Q: What does r²SCAN give for the Ti-Ta-Nb compound Ti2Ta3Nb2 (No. 12)?
A: The plasma frequency is 4.94 eV, the rms Fermi velocity is 3.47 ×10⁵ m/s, the resistivity times mean free path is 7.57 ×10⁻¹⁶ Ω m², the lowest plasma frequency is 4.70 eV, the highest plasma frequency is 5.31 eV and the resistivity times mean free path along best axis is 6.70 ×10⁻¹⁶ Ω m².

Q: What does r²SCAN give for the Ca-Ir-Ga-Sn compound Ca2Ir2Ga3Sn (No. 8)?
A: The plasma frequency is 4.42 eV, the rms Fermi velocity is 5.80 ×10⁵ m/s, the resistivity times mean free path is 15.3 ×10⁻¹⁶ Ω m², the lowest plasma frequency is 2.85 eV, the highest plasma frequency is 5.21 eV and the resistivity times mean free path along best axis is 11.1 ×10⁻¹⁶ Ω m².

Q: What does r²SCAN give for the La-Ni-Ir compound La6NiIr3 (No. 11)?
A: The plasma frequency is 1.96 eV, the rms Fermi velocity is 2.54 ×10⁵ m/s, the resistivity times mean free path is 35.1 ×10⁻¹⁶ Ω m², the lowest plasma frequency is 1.83 eV, the highest plasma frequency is 2.06 eV and the resistivity times mean free path along best axis is 33.0 ×10⁻¹⁶ Ω m².

Q: What does r²SCAN give for the La-Rh-Cu compound La2Rh3Cu (No. 166)?
A: The plasma frequency is 3.64 eV, the rms Fermi velocity is 4.15 ×10⁵ m/s, the resistivity times mean free path is 16.3 ×10⁻¹⁶ Ω m², the lowest plasma frequency is 3.63 eV, the highest plasma frequency is 3.64 eV and the resistivity times mean free path along best axis is 16.1 ×10⁻¹⁶ Ω m².

Task: estimate the r²SCAN result for the Ir-Pt-Cu compound IrPt4Cu3 (No. 139).
Answer: plasma frequency 4.63 eV, rms Fermi velocity 4.78 ×10⁵ m/s, resistivity times mean free path 12.3 ×10⁻¹⁶ Ω m², lowest plasma frequency 3.35 eV, highest plasma frequency 5.15 eV and resistivity times mean free path along best axis 10.2 ×10⁻¹⁶ Ω m²

Q: What does r²SCAN give for Zr4As3 (I-43d)?
A: The plasma frequency is 3.00 eV, the rms Fermi velocity is 3.34 ×10⁵ m/s and the resistivity times mean free path is 19.0 ×10⁻¹⁶ Ω m².

Task: estimate the r²SCAN result for the Pd-Au-In compound PdAu2In2 (No. 166).
Answer: plasma frequency 8.06 eV, rms Fermi velocity 13.4 ×10⁵ m/s, resistivity times mean free path 10.3 ×10⁻¹⁶ Ω m², lowest plasma frequency 7.14 eV, highest plasma frequency 8.48 eV and resistivity times mean free path along best axis 9.35 ×10⁻¹⁶ Ω m²

Task: estimate the r²SCAN result for the Y-Mg-Zn-Al compound YMgZnAl (No. 216).
Answer: plasma frequency 4.27 eV, rms Fermi velocity 8.12 ×10⁵ m/s and resistivity times mean free path 22.5 ×10⁻¹⁶ Ω m²

Task: estimate the r²SCAN result for the V-Ni-In compound VNi15In4 (No. 123).
Answer: plasma frequency 2.65 eV, rms Fermi velocity 2.42 ×10⁵ m/s, resistivity times mean free path 21.3 ×10⁻¹⁶ Ω m², lowest plasma frequency 1.86 eV, highest plasma frequency 2.96 eV and resistivity times mean free path along best axis 17.2 ×10⁻¹⁶ Ω m²

Task: estimate the r²SCAN result for the Mo-Pt compound Mo2Pt (No. 12).
Answer: plasma frequency 4.54 eV, rms Fermi velocity 4.43 ×10⁵ m/s, resistivity times mean free path 11.7 ×10⁻¹⁶ Ω m², lowest plasma frequency 3.64 eV, highest plasma frequency 5.73 eV and resistivity times mean free path along best axis 8.10 ×10⁻¹⁶ Ω m²

Q: What does r²SCAN give for vanadium cobalt boride (VCo2B4) (No. 71)?
A: The plasma frequency is 4.27 eV, the rms Fermi velocity is 4.22 ×10⁵ m/s, the resistivity times mean free path is 12.1 ×10⁻¹⁶ Ω m², the lowest plasma frequency is 3.48 eV, the highest plasma frequency is 4.93 eV and the resistivity times mean free path along best axis is 9.07 ×10⁻¹⁶ Ω m².

Q: What does r²SCAN give for palladium copper arsenide (Pd3Cu2As) (No. 65)?
A: The plasma frequency is 4.03 eV, the rms Fermi velocity is 4.38 ×10⁵ m/s, the resistivity times mean free path is 14.5 ×10⁻¹⁶ Ω m², the lowest plasma frequency is 3.57 eV, the highest plasma frequency is 4.37 eV and the resistivity times mean free path along best axis is 12.1 ×10⁻¹⁶ Ω m².

Task: estimate the r²SCAN result for copper vanadium telluride (CuV2Te4) (No. 6).
Answer: plasma frequency 2.18 eV, rms Fermi velocity 3.24 ×10⁵ m/s, resistivity times mean free path 38.1 ×10⁻¹⁶ Ω m², lowest plasma frequency 1.80 eV, highest plasma frequency 2.58 eV and resistivity times mean free path along best axis 24.5 ×10⁻¹⁶ Ω m²

Task: estimate the r²SCAN result for calcium rhodium copper silicide (Ca2Rh2CuSi3) (No. 38).
Answer: plasma frequency 3.09 eV, rms Fermi velocity 4.44 ×10⁵ m/s, resistivity times mean free path 24.3 ×10⁻¹⁶ Ω m², lowest plasma frequency 3.06 eV, highest plasma frequency 3.14 eV and resistivity times mean free path along best axis 24.2 ×10⁻¹⁶ Ω m²

Task: estimate the r²SCAN result for lanthanum zinc silicide (La6Zn5Si) (No. 65).
Answer: plasma frequency 2.54 eV, rms Fermi velocity 2.86 ×10⁵ m/s, resistivity times mean free path 24.6 ×10⁻¹⁶ Ω m², lowest plasma frequency 2.23 eV, highest plasma frequency 2.76 eV and resistivity times mean free path along best axis 22.1 ×10⁻¹⁶ Ω m²

Task: estimate the r²SCAN result for MoPd6Ag (P4/mmm).
Answer: plasma frequency 3.17 eV, rms Fermi velocity 3.25 ×10⁵ m/s, resistivity times mean free path 19.6 ×10⁻¹⁶ Ω m², lowest plasma frequency 1.75 eV, highest plasma frequency 3.68 eV and resistivity times mean free path along best axis 15.3 ×10⁻¹⁶ Ω m²

Task: estimate the r²SCAN result for LaNi5Si2 (Immm).
Answer: plasma frequency 3.15 eV, rms Fermi velocity 3.24 ×10⁵ m/s, resistivity times mean free path 17.3 ×10⁻¹⁶ Ω m², lowest plasma frequency 2.57 eV, highest plasma frequency 3.45 eV and resistivity times mean free path along best axis 14.9 ×10⁻¹⁶ Ω m²

Task: estimate the r²SCAN result for SrPd12Si6 (R-3m).
Answer: plasma frequency 3.15 eV, rms Fermi velocity 3.80 ×10⁵ m/s, resistivity times mean free path 20.5 ×10⁻¹⁶ Ω m², lowest plasma frequency 3.09 eV, highest plasma frequency 3.27 eV and resistivity times mean free path along best axis 19.0 ×10⁻¹⁶ Ω m²

Q: What does r²SCAN give for Sr2PtAu2 (C2/m)?
A: The plasma frequency is 3.32 eV, the rms Fermi velocity is 6.01 ×10⁵ m/s, the resistivity times mean free path is 28.2 ×10⁻¹⁶ Ω m², the lowest plasma frequency is 2.88 eV, the highest plasma frequency is 3.78 eV and the resistivity times mean free path along best axis is 21.6 ×10⁻¹⁶ Ω m².

Q: What does r²SCAN give for the Sc-Cu-Ga compound Sc5CuGa4 (No. 123)?
A: The plasma frequency is 3.03 eV, the rms Fermi velocity is 3.20 ×10⁵ m/s, the resistivity times mean free path is 21.3 ×10⁻¹⁶ Ω m², the lowest plasma frequency is 2.29 eV, the highest plasma frequency is 3.34 eV and the resistivity times mean free path along best axis is 19.6 ×10⁻¹⁶ Ω m².

Task: estimate the r²SCAN result for Ca2LaMg9 (R-3m).
Answer: plasma frequency 3.52 eV, rms Fermi velocity 4.57 ×10⁵ m/s, resistivity times mean free path 19.5 ×10⁻¹⁶ Ω m², lowest plasma frequency 3.46 eV, highest plasma frequency 3.63 eV and resistivity times mean free path along best axis 17.9 ×10⁻¹⁶ Ω m²

Task: estimate the r²SCAN result for the Mg-Ag-Ga compound Mg2Ag2Ga (No. 12).
Answer: plasma frequency 5.80 eV, rms Fermi velocity 8.96 ×10⁵ m/s, resistivity times mean free path 14.2 ×10⁻¹⁶ Ω m², lowest plasma frequency 5.19 eV, highest plasma frequency 6.11 eV and resistivity times mean free path along best axis 12.1 ×10⁻¹⁶ Ω m²

Task: estimate the r²SCAN result for the Dy-Rh-Sn compound Dy2Rh3Sn5 (No. 36).
Answer: plasma frequency 3.19 eV, rms Fermi velocity 4.49 ×10⁵ m/s, resistivity times mean free path 23.2 ×10⁻¹⁶ Ω m², lowest plasma frequency 1.42 eV, highest plasma frequency 4.85 eV and resistivity times mean free path along best axis 10.7 ×10⁻¹⁶ Ω m²

Q: What does r²SCAN give for the Mg-Pd-Ga compound Mg17PdGa11 (No. 8)?
A: The plasma frequency is 3.59 eV, the rms Fermi velocity is 5.22 ×10⁵ m/s, the resistivity times mean free path is 21.5 ×10⁻¹⁶ Ω m², the lowest plasma frequency is 3.47 eV, the highest plasma frequency is 3.74 eV and the resistivity times mean free path along best axis is 20.0 ×10⁻¹⁶ Ω m².

Task: estimate the r²SCAN result for Ta2Tc (I4/mmm).
Answer: plasma frequency 5.78 eV, rms Fermi velocity 7.93 ×10⁵ m/s, resistivity times mean free path 12.0 ×10⁻¹⁶ Ω m², lowest plasma frequency 4.39 eV, highest plasma frequency 6.37 eV and resistivity times mean free path along best axis 9.95 ×10⁻¹⁶ Ω m²

Q: What does r²SCAN give for barium lutetium rhenium oxide (Ba2LuReO6) (No. 225)?
A: The plasma frequency is 1.67 eV, the rms Fermi velocity is 1.91 ×10⁵ m/s and the resistivity times mean free path is 34.7 ×10⁻¹⁶ Ω m².

Task: estimate the r²SCAN result for the Mn-Zn-Ga compound Mn3ZnGa2 (No. 123).
Answer: plasma frequency 4.39 eV, rms Fermi velocity 4.75 ×10⁵ m/s, resistivity times mean free path 13.8 ×10⁻¹⁶ Ω m², lowest plasma frequency 3.73 eV, highest plasma frequency 5.49 eV and resistivity times mean free path along best axis 9.90 ×10⁻¹⁶ Ω m²

Task: estimate the r²SCAN result for orthorhombic CoTe2 (No. 58).
Answer: plasma frequency 3.13 eV, rms Fermi velocity 5.80 ×10⁵ m/s, resistivity times mean free path 30.6 ×10⁻¹⁶ Ω m², lowest plasma frequency 2.84 eV, highest plasma frequency 3.39 eV and resistivity times mean free path along best axis 26.1 ×10⁻¹⁶ Ω m²

Q: What does r²SCAN give for Ti6BTe2 (No. 189)?
A: The plasma frequency is 1.87 eV, the rms Fermi velocity is 1.40 ×10⁵ m/s, the resistivity times mean free path is 21.9 ×10⁻¹⁶ Ω m², the lowest plasma frequency is 1.82 eV, the highest plasma frequency is 1.96 eV and the resistivity times mean free path along best axis is 21.4 ×10⁻¹⁶ Ω m².

Q: What does r²SCAN give for the Th-Sc-Ru compound ThSc3Ru4 (No. 166)?
A: The plasma frequency is 3.90 eV, the rms Fermi velocity is 5.03 ×10⁵ m/s, the resistivity times mean free path is 17.1 ×10⁻¹⁶ Ω m², the lowest plasma frequency is 3.80 eV, the highest plasma frequency is 3.94 eV and the resistivity times mean free path along best axis is 16.8 ×10⁻¹⁶ Ω m².

Task: estimate the r²SCAN+rVV10 result for barium platinum silver antimonide (Ba2Pt3AgSb4) (No. 115).
Answer: plasma frequency 3.86 eV, rms Fermi velocity 5.20 ×10⁵ m/s, resistivity times mean free path 20.2 ×10⁻¹⁶ Ω m², lowest plasma frequency 2.64 eV, highest plasma frequency 4.34 eV and resistivity times mean free path along best axis 16.1 ×10⁻¹⁶ Ω m²

Q: What does r²SCAN give for the La-Co-Pd-Pt compound La8CoPdPt2 (No. 10)?
A: The plasma frequency is 1.97 eV, the rms Fermi velocity is 2.62 ×10⁵ m/s, the resistivity times mean free path is 36.4 ×10⁻¹⁶ Ω m², the lowest plasma frequency is 1.70 eV, the highest plasma frequency is 2.32 eV and the resistivity times mean free path along best axis is 28.0 ×10⁻¹⁶ Ω m².